DFT results

ilmenite-type ZnSiO₃ (No. 148), Cu(Si), 1 in 8 by r2SCAN+D3(BJ)-ATM -> total spin magnetic moment of the cell 1 μB, maximum site-projected spin moment 0.596 μB
Rb₂NaCrCl₆ (No. 225), chromium-site vanadium, 1 in 4 by vdW-DF-cx -> total spin magnetic moment of the cell 11 μB, maximum site-projected spin moment 2.892 μB